DFT results

With HSE06, we obtain for the (11-20) surface of In3Ga2As4Sb in R3m (6.4 Å film) a calculated lowest direct band-gap energy E_dir of 1.081 eV.

With LDA, we obtain for a (100)-oriented ordered Ga0.6Al0.4P surface in Imm2 (d_slab = 3.9 Å) a calculated lowest direct band-gap energy E_dir of 2.037 eV.